Simulation summary

r²SCAN run on N on C's site near the interface of nitrided SiO2 on the polar faces of 4H-SiC, 1.4 Å into the 4H-SiC from interface 1, the Si face, (0001), of 4H-SiC against nitrided SiO2 (remark: one site in one model; a metastable level in HSE06; the same calculation in HSE06 missed its lab check) finished: (0/-1) charge transition level above the VBM of 4H-SiC = 2.45 eV